DFT results

crystal, space group, method, remark, HfTiCl8–HfTiBr8 mixing energy (P2 endmembers as reference) [meV atom⁻¹]
HfTiBr5Cl3, P1, HSE06, doubtful: it includes the strain energy of another functional's geometry, 1.534